DFT results

At the r2SCAN+rVV10 level, SiH(NMe2)3 adsorbed on bare α-Al2O3(0001) (coverage 0.73 per nm², intact) (remark: not checked against measurements) shows an electronic adsorption energy ΔE_ads, exothermic negative of -2.47 eV.

At the r2SCAN with a full core hole level, an O atom (neighbours In at 2.13 Å (which has 5 O), In at 2.24 Å (5 O), In at 2.29 Å (5 O), In at 2.52 Å (6 O); 2.71 Å from the defect) at an O vacancy (charge +2; the missing O was bonded to 3 In; nearest metals In at 2.2 Å, In at 2.4 Å, In at 2.6 Å, In at 3.2 Å and In at 3.6 Å) in a-In2O3 (1 eV broadening, energy scale calibrated to ZnO's measured peak) (remark: not checked against measurements; a learned potential made the glass) shows an absolute height of the 1st of 4 peaks in the oxygen K-edge absorption spectrum of 1.08 Mb, a σ_abs at O K-edge peak 2 of 4 of 0.76 Mb, a peak absorption cross section σ_peak at the oxygen K edge (3rd peak out of 4) of 0.69 Mb and a σ_abs at the 4th of 4 O K-edge maxima of 0.40 Mb.

At the DFT-r2SCAN level, a Zn atom (bonded to 4 O; 2.80 Å from the defect) at interstitial H (charge +1; as a hydroxyl; nearest metals Zn at 2.4 Å, Zn at 2.5 Å, Ga at 2.6 Å, In at 2.7 Å and In at 2.8 Å) in a-In–Ga–Zn–O with cation ratio In:Ga:Zn = 4:2:3 (remark: such values missed their lab check; a learned potential made the glass) shows a ⁶⁷Zn quadrupolar coupling constant C_Q of 13.5 MHz and a ηQ of 0.68.

At the RPBE on r2SCAN geometries level, Ge_Ta in a-Ta36Si14N50 (mean over sites) (remark: not checked against measurements; a learned potential made the glass; only 1 site gave a value) shows a substitution energy relative to bulk Ge and bulk Ta of 2.00 eV.

According to harmonic transition-state theory on optB88-vdW//rev-vdW-DF2, the reaction CH3NCHO* + O* → CH3NCO* + OH* on the Cu(111) surface (remark: the same calculation in rev-vdW-DF2 missed its lab check on barriers) has a log10(kf/s⁻¹) at 200 °C, per site at unit coverages of -2.3, a log10(kf/s⁻¹) at 300 °C, per site at unit coverages of 0.5, a log10(kf/s⁻¹) at 400 °C, per site at unit coverages of 2.4 and a log10 of the reverse rate constant in s⁻¹ at 300 °C, per site at unit coverages of 2.5.

According to r2SCAN+rVV10//PBE0-D3(BJ), the gas-phase reaction Al(CH3CH(CH2)CH3)2I → Al(CH3CH(CH2)CH3)I + CH3CH(CH2)CH3 (remark: not checked against measurements) has a ΔH_rxn at 298 K of 294.6 kJ mol⁻¹.

According to scalar-relativistic Hartree-Fock, the Pd + Hf system (two neutral atoms in free space) (lowest electronic state found, relative to the separate atoms) (remark: not checked against measurements) has a pair interaction energy at an interatomic distance of 0.8 Å of 639.4 eV, a pair interaction energy at an interatomic distance of 0.9 Å of 376.9 eV and a pair interaction energy at an interatomic distance of 1 Å of 226.8 eV.

According to r2SCAN + a Boltzmann size-effect model, YCu2Si2 (I4/mmm, #139) ((110) top surface, current along [1-10], single crystal with fully diffuse surfaces) (remark: not checked against measurements; its bulk resistivity comes from a calculation that missed its lab check) has a film resistivity ρ at t = 5 nm, T = 295 K of 21.8 μΩ·cm, a film resistivity ρ at t = 10 nm, T = 295 K of 16.2 μΩ·cm and a film resistivity ρ at t = 20 nm, T = 295 K of 13.0 μΩ·cm.

According to r2SCAN+rVV10, the reaction Mg* + 2 Cl* + C2H6(g) → Mg vacancy + MgCl(C2H5)(g) + HCl(g) at a top Mg atom (originally bonded to 5 Cl) on (10-14) facet of MgCl2 (1.56 nm² cell) (remark: this method missed its lab check on which materials etch) has an overall ΔE per removed atom of 5.81 eV.

According to r2SCAN with semicore states, an O atom (bonded to 5 In at 2.18 to 2.44 Å) in a-In–Ga–Zn–O with cation ratio In:Ga:Zn = 2:2:1 (defect-free, quenched sample 2) (remark: such values missed their lab check; a learned potential made the glass) has a ¹⁷O QCC (C_Q) of 2.25 MHz.

At the DFT-PBEsol level, Pca2₁ ZrO2 with Al on 6.25% and W on 3.12% of the cation sites (stress-free, one quasi-random Zr29Al2WO64 cell) (remark: not checked against measurements) shows an average ion-clamped dielectric constant ε∞ of 5.45.

According to rev-vdW-DF2, the reaction CH3CH(CH3)O* → CH3CHCH3* + O* on Al-terminated γ-TiAl(110) (remark: this method missed its lab check) has an intrinsic activation energy of the surface step, from the adsorbed reactant of 0.93 eV.

At the LAK ΔSCF on r2SCAN geometries level, an O atom (neighbours Ga at 1.85 Å (which has 4 O), Zn at 2.04 Å (5 O), In at 2.10 Å (6 O); 3.09 Å from the defect) at an O vacancy holding one H (charge -1; as H on metal; the missing O was bonded to 2 In, 1 Ga and 1 Zn; nearest metals Zn at 1.6 Å, In at 2.0 Å, In at 2.7 Å, Ga at 3.3 Å and Zn at 3.4 Å) in a-InGaZnO4 at a low density of 5.53 g/cm³ (remark: not checked against measurements; a learned potential made the glass; metals trap two of the electrons, and in HSE06 such forms are almost never as stable as charge +1; includes a lasting rearrangement of the glass; without the cell's charged background, about 0.2 eV higher per unit of positive charge) shows an O 1s core-level binding energy shift relative to the O average in the defect-free film of -1.05 eV.

According to transition-state theory on HSE06-D3(BJ)//r2SCAN+rVV10, tetrakis(ethylmethylamido)hafnium adsorbed on a full inhibitor layer of bis(dimethylamino)dimethylsilane (bound by SiMe2(NMe2)2 + H* → SiC4H12N* + C2H7N; 2.1 per nm²) on amorphous SiO2 with 4.1×10¹⁴ OH/cm² (1.45 nm² cell) (remark: not checked against measurements; one patch of a glass that a learned potential made; the slab has a lower form; with estimated vibrations) has a log10 of the molecular desorption rate constant in s⁻¹ at 150 °C of 11.6.

According to r2SCAN+rVV10//rev-vdW-DF2, Al/Sc-terminated Al3Sc(111) with adsorbed AlBrCl2 (remark: the same calculation in rev-vdW-DF2 missed its lab check) has an adsorbate binding energy (negative = attractive) of -2.01 eV and a formation energy w.r.t. Al(s) + HBr(g) + HCl(g) + H2(g) of -5.14 eV.

According to DFT-r2SCAN, an In atom (neighbours O at 2.09, 2.12, 2.19, 2.24 and 2.33 Å; H at 2.07 Å; nearest metal Zn at 3.05 Å; 2.07 Å from the defect) at interstitial H (charge 0; as H on metal; nearest metals Zn at 1.7 Å, In at 2.1 Å, Zn at 2.6 Å, In at 2.8 Å and In at 3.0 Å) in a-In–Ga–Zn–O with cation ratio In:Ga:Zn = 2:1:1 (remark: a learned potential made the glass; the structure isn't a minimum in HSE06; this method's Ga and In couplings were 30 to 70% too small in two measured radicals; the isotropic part lacks core polarization; this form is never the stable one in HSE06) has an A_iso(¹¹⁵In) of -121 MHz, a smallest-magnitude principal value of the ¹¹⁵In hyperfine tensor of -102 MHz, an intermediate-magnitude principal value of the ¹¹⁵In hyperfine tensor of -128 MHz and a ¹¹⁵In A-tensor principal value (largest by absolute value) of -131 MHz.

At the PBEsol on rescaled r2SCAN geometries level, a free-standing 0.69 nm thick (111) film of Al (Fm-3m) (3 atomic layers, with 7.3 Cl atoms/nm² adsorbed in an ordered layer on the top face, 300 K, current along [10-1]) (remark: not checked against measurements; partly reconstructed from the ideal cut; the adsorbed atoms are so close that they probably repel and overlap) shows a Sharvin conductance per width GSh/W at a Fermi-level offset of -0.2 eV of 12.7 G₀/nm, a Sharvin conductance per width GSh/W at a Fermi-level offset of -0.1 eV of 13.1 G₀/nm, a Sharvin conductance per width GSh/W at a Fermi-level offset of +0.1 eV of 13.9 G₀/nm and a Sharvin conductance per width GSh/W at a Fermi-level offset of +0.2 eV of 14.0 G₀/nm.

At the optB88-vdW//rev-vdW-DF2 level, Al/Co-terminated CoAl(110) with adsorbed CHCC (remark: the same calculation in rev-vdW-DF2 missed its lab check) shows a ΔEf [CH4(g)/H2(g) reference] of 4.43 eV.

At the r2SCAN+rVV10 on r2SCAN geometries level, one additional Ga atom in normal-density a-SiO2 (bond-switching model) (Fermi level at mid-gap) (remark: not checked against measurements; the glass is a bond-switching model) shows a q of the most stable charge state of 1 e.

According to optB88-vdW//rev-vdW-DF2, the reaction between adsorbed cyclo[C(CH(CH3)2)CH(O)CHC(CH2)CHCH] and adsorbed O that yields adsorbed cyclo[C(C(CH3)2)CH(O)CHC(CH2)CHCH] and OH on Ru(0001) (remark: the same calculation in rev-vdW-DF2 missed its lab check) has an activation barrier from reactants adsorbed at infinite separation of 1.65 eV.

At the r2SCAN-D4//ωB97X-D3(BJ) level, the gas-phase silylation CrO2Cl2 + SiH4 → CrO2(SiH3)Cl + HCl (remark: not checked against measurements; a lower saddle may exist) shows an enthalpy of the singlet transition state relative to the separated reactants at 298 K of 160.4 kJ mol⁻¹.

At the LAK level, LaPdIn2 (Cmcm, #63) (r2SCAN structure, axes a < c < b) shows a product of bulk resistivity and electron mean free path for current along a, with constant mean free path of 18.6 ×10⁻¹⁶ Ω m², a b-axis ρ₀λ figure of merit in the constant-mean-free-path approximation of 17.1 ×10⁻¹⁶ Ω m², a ρλ along the c axis at constant λ of 17.7 ×10⁻¹⁶ Ω m² and a ρλ (constant λ, from direction-averaged σ) of 17.8 ×10⁻¹⁶ Ω m².

According to RPBE on rescaled rev-vdW-DF2 geometries, I in place of one Si atom 0.6 Å below the Ni-terminated δ-Ni2Si(100) surface (axes b < a < c, I relaxes off the site) (remark: the same calculation in rev-vdW-DF2 missed its lab check on pure metals; reference state: a host atom moved far off its site) has a ΔE_seg (this site minus the equivalent site at 3.5 Å depth) of -3.82 eV.

According to r2SCAN+rVV10//rev-vdW-DF2, the surface reaction Ru(CH2C(CH)CH2)(CO)3(ads) → Ru(CO)3(ads) + CH2C(CH)CH2(ads) on Al-terminated RuAl(100) (remark: this method puts whole depositions too far uphill) has a reaction energy for separately adsorbed reactants and products of -0.66 eV.